Simulation summary

Formula; Case; Functional; Remark; ¹¹⁵In C_Q [MHz]
amorphous indium gallium zinc oxide with an atomic ratio of In:Ga:Zn = 3:2:1; In atom (bonded to 6 O at 2.11 to 2.59 Å), quenched, defect-free, sample ID 6; LAK on r2SCAN geometries; "such values missed their lab check, which had only other elements; a learned potential made the glass"; 177